Calculated properties

Crystal	Symmetry	System	Functional	Remark	ΔE_f [eV per atom]
LaNaS6Ti2	No. 123	-	PBEsol	-	-1.43
ordered MgS0.5Te0.5	No. 166	-	PBE	-	-1.04
ordered Ge0.5Sn0.5P0.5Sb0.5	No. 160	-	PET-MAD-S 1.6 (machine-learned potential)	doubtful: it includes the strain energy of another functional's geometry	0.22
SnPtSe4	P-3m1	-	PET-MAD-S 1.6 (machine-learned potential)	doubtful: it includes the strain energy of another functional's geometry	-0.42
NiCu2Al3	Fmm2	-	PBEsol	-	-0.16
ordered ZnTe0.75S0.25	No. 9	P1-type order, 42% pairs of dissimilar atoms	PBEsol	-	-0.46
Ag3Au3Sn2	R3m	-	revPBE	doubtful: it includes the strain energy of another functional's geometry	0.04
ordered HfTa0.5Nb0.5C2	No. 12	-	PET-OMat-S (machine-learned potential)	-	-0.83
ordered SrTi0.5Hf0.5O3	No. 123	-	r2SCAN	-	-3.60
AgLaNi	No. 189	-	PBEsol	doubtful: it includes the strain energy of another functional's geometry	-0.23
NbMoSe3Te	P3m1	-	optB88-vdW	-	-0.64
N3NbTaTi	No. 44	-	LDA	-	-1.88
YScAl2N4	R-3m	-	revPBE	doubtful: it includes the strain energy of another functional's geometry	-1.38
OPTa	No. 14	-	LDA	doubtful: it includes the strain energy of another functional's geometry	-1.64
L10 NiPd	-	-	PET-OMat-S (machine-learned potential)	-	0.02
ordered Hf0.75Zr0.25O2	No. 25	-	PBE	-	-3.49
sulvanite Cu3NbS4	-	-	PBEsol	-	-0.63
AuNi2Sn	No. 225	-	SevenNet-l3i5 (machine-learned potential)	-	-0.11
Pt6SbAs	I4mm	-	PET-OMAD-S (machine-learned potential)	-	-0.11
CoGe	No. 194	-	SevenNet-l3i5 (machine-learned potential)	-	0.27
CdZnSnO4	Pmma	-	PBE	-	-1.39
N2ScY	No. 12	-	PET-OMat-S (machine-learned potential)	-	-1.82
PbSiSn3	No. 160	-	vdW-DF-cx	-	0.21
ordered Cd0.5Zn0.5S0.25Te0.75	No. 6	-	PBEsol	-	-0.38